## C2H4 adsorbed on Si-terminated NbSi2(10-12)
rev-vdW-DF2 results
remark: this method missed its lab check
adsorption energy (negative values indicate binding): -1.16 eV
formation energy referenced to gas-phase CH₄ and H₂: 1.20 eV

## gas-phase dissociative electron attachment e⁻ + In(EtCp)Me2 → InMe2⁻ + EtCp
r²SCAN-D4//ωB97X-D3(BJ) results
remark: not checked against measurements
thermochemical threshold at 0 K: 1.20 eV